r2SCAN+rVV10 on rescaled r2SCAN geometries predicts that interstitial Cl in WN (space group Pm-3m) (Cl takes a site of N and pushes that atom out, under 1 bar each of HCl and H2, if no compound forms) (remark: not checked against measurements; the lowest interstitial has a host atom off its site, which may take a high barrier to reach; in the undisturbed crystal it would dissolve less, bind to vacancies much more strongly and perhaps move faster) has a log10 of the chlorine solubility (atoms per host atom) at 100 °C of -56.2, a log10 of the chlorine solubility (atoms per host atom) at 400 °C of -33.2 and a log10 of the chlorine solubility (atoms per host atom) at 800 °C of -22.5.

RPBE on r2SCAN geometries gives Sb impurity in cubic HfC (space group Fm-3m) (chemical-potential range limited by precipitation of the pure elements or by vacancies forming spontaneously, without other compounds as competing phases) (remark: not checked against measurements) an equilibrium interstitial diffusion activation energy Q in the Hf-rich limit, measured from its lowest-energy site of 8.91 eV and an equilibrium interstitial diffusion activation energy Q in the C-rich limit, measured from its lowest-energy site of 9.12 eV.